{"compound": "Al1 Br2 Cl4 Lu1", "space_group": "P1", "method": "LDA", "remark": "doubtful: it includes the strain energy of another functional's geometry", "energy of mixing from LuAlCl6 and LuAlBr6 in the C2 structure [meV/atom]": 1.201}